Formula & Space group & Method & Bulk elastic modulus [GPa] \\
\hline
CaSn$_2$ & P-3m1 & PET-MAD-S 1.6 (machine-learned potential) & 43 \\
ZrPtSi2 & R-3m & PET-OMat-S (machine-learned potential) & 144 \\
InAl$_2$PAs$_2$ & I-4m2 & PET-MAD-S 1.6 (machine-learned potential) & 67 \\
CaPdGeSi$_2$ & I4mm & PBEsol & 94 \\
MgY2ScN & P4/mmm & HISS & 85 \\
CdZn4S4Se & R3m & PET-MAD-S 1.6 (machine-learned potential) & 68 \\
Sr$_2$PdSn$_3$ & Cm & MACE-MPA-0 (machine-learned potential) & 41 \\
AgPt$_3$Cu$_2$Al$_2$ & Fmmm & PBEsol & 198 \\